Calculated properties

Compound; Symmetry; Theory; Volume [Å³ per atom]
BeSTe₃Zn₃; R3m; r²SCAN+SOC; 24.8